Computed values

C on Ga's site with added H near the interface of Al2O3 on cation-terminated In0.5Ga0.5As(001) (2.9 Å deep in In0.5Ga0.5As, from interface 1 at its cation-terminated top (001) face bordering Al2O3) was studied in HISS (remark: one site in one model; shallow levels aren't counted; includes a wider rearrangement of the stack; the defect moves or rebonds away from this site), where its energetically favoured charge state with EF at the top of the In0.5Ga0.5As valence band equals 2 e and its lowest-energy charge state with the Fermi level at the In0.5Ga0.5As CBM equals 0.00 e.
Within DFT-HSE06, a near-interface V_P-F defect in a pseudomorphic In0.5Ga0.5As/InP(001) heterostructure (2.3 Å from interface 1 on the InP side) (remark: one site in one model; shallow levels aren't counted; includes a wider rearrangement of the stack) is found to have an energetically favoured charge state with EF at the top of the In0.5Ga0.5As valence band of 2 e and a lowest-energy charge state with the Fermi level at the In0.5Ga0.5As CBM of 0.00 e.